DFT results

r²SCAN+U gives FeOF (P21/c, no. 14) a formation energy of -2.1 eV/atom.